Computed values

Q: What does GGA-PBEsol give for monoclinic ordered Si1.5Ge1.5N4 (space group Cc, monoclinic) (+5.4% shear strain between [001] and [010])?
A: The mean distance to the nearest neighbour is 1.756 Å, the shortest distance from Si to its first shell of neighbours is 1.703 Å and the longest distance from Si to its first shell of neighbours is 1.780 Å.

Q: What does GGA-PBEsol give for GeSi5C6 (space group P3m1) (+3% uniaxial strain along [11-20], other dimensions held)?
A: The mean distance to the nearest neighbour is 1.900 Å, the shortest distance from C to its first shell of neighbours is 1.891 Å and the longest distance from C to its first shell of neighbours is 1.992 Å.

Task: estimate the PBE+D3(BJ) result for monoclinic tungsten titanium molybdenum telluride WTiMo2Te8 (space group Pm, monoclinic) (+4.5% biaxial strain in the (010) plane, other dimensions held).
Answer: mean distance to the nearest neighbour 2.751 Å, shortest distance from Ti to its first shell of neighbours 2.738 Å and longest distance from Ti to its first shell of neighbours 3.041 Å

Q: What does GGA-PBEsol give for monoclinic Ta2Nb2V2C5N (space group Pm, monoclinic) (+2% biaxial strain in the (001) plane, other dimensions held)?
A: The mean distance to the nearest neighbour is 2.103 Å, the shortest distance from Nb to its first shell of neighbours is 2.169 Å and the longest distance from Nb to its first shell of neighbours is 2.202 Å.

Task: estimate the DFT-LDA result for orthorhombic hafnium vanadium oxide HfVO4 (space group Pmc21, orthorhombic) (+1% uniaxial strain along [001], other dimensions held).
Answer: mean distance to the nearest neighbour 1.855 Å, shortest distance from Hf to its first shell of neighbours 1.906 Å and longest distance from Hf to its first shell of neighbours 2.091 Å

Q: What does GGA-PBE give for SrSnTi2O6 (space group P4/mmm) (on the lattice of SrSnZr2O6)?
A: The mean distance to the nearest neighbour is 2.258 Å and the mean distance from the Ti site to its 6 nearest neighbours is 2.087 Å.

Task: estimate the GGA-PBE result for Ti2CrN3 (space group Immm) (+1.5% shear strain between [100] and [010]).
Answer: mean distance to the nearest neighbour 2.080 Å, shortest distance from N to its first shell of neighbours 2.070 Å and longest distance from N to its first shell of neighbours 2.153 Å

Task: estimate the DFT-LDA result for tetragonal ordered Zr0.5Ti0.5O2 (space group I-4m2, tetragonal) (+2% biaxial strain in the (001) plane, other dimensions held).
Answer: mean distance to the nearest neighbour 1.987 Å, shortest distance from Ti to its first shell of neighbours 1.957 Å and longest distance from Ti to its first shell of neighbours 2.002 Å

Q: What does GGA-PBEsol give for trigonal GaAlNP (space group P3m1, trigonal) (+3% uniaxial strain along [0001], other dimensions held)?
A: The mean distance to the nearest neighbour is 2.081 Å, the shortest distance from Al to its first shell of neighbours is 2.054 Å and the longest distance from Al to its first shell of neighbours is 2.054 Å.

Task: estimate the r²SCAN+rVV10 result for a sheet of thallium iodide TlI (+1.5% biaxial strain in its plane).
Answer: mean distance to the nearest neighbour 3.264 Å, height between the outermost atoms 3.459 Å, shortest distance from Tl to its first shell of neighbours 3.264 Å and longest distance from Tl to its first shell of neighbours 3.529 Å

Task: estimate the GGA-PBE result for a sheet of Y2Te2S (on the lattice of Bi2Te2S).
Answer: mean distance to the nearest neighbour 2.976 Å, height between the outermost atoms 6.656 Å and mean distance from the Y site to its 6 nearest neighbours 2.980 Å

Task: estimate the GGA-PBE result for monoclinic ordered Hg0.6Zn0.2Cd0.2Se0.2Te0.8 (space group Cm, monoclinic) (+2.4% biaxial strain in the (010) plane, other dimensions held).
Answer: mean distance to the nearest neighbour 2.780 Å, shortest distance from Se to its first shell of neighbours 2.750 Å and longest distance from Se to its first shell of neighbours 2.792 Å

Q: What does GGA-PBEsol give for tetragonal SeO2 (space group P43212, tetragonal) (remark: doubtful)?
A: The mean distance to the nearest neighbour is 1.701 Å.

Q: What does GGA-PBE give for a sheet of titanium selenide TiSe2?
A: The mean distance to the nearest neighbour is 2.565 Å, the height between the outermost atoms is 3.103 Å, the lattice constant a is 3.538 Å and the mean distance from the Se site to its 3 nearest neighbours is 2.565 Å.

Q: What does GGA-PBE give for YLuTa2O8 (space group P2) (+3% uniaxial strain along [100], other dimensions held)?
A: The mean distance to the nearest neighbour is 1.999 Å, the shortest distance from O to its first shell of neighbours is 1.900 Å and the longest distance from O to its first shell of neighbours is 2.281 Å.

Q: What does GGA-PBEsol give for trigonal Ce2NAs (space group P3m1, trigonal) (on the lattice of Y2NAs)?
A: The mean distance to the nearest neighbour is 2.380 Å and the mean distance from the Ce site to its first shell of neighbours is 2.335 Å.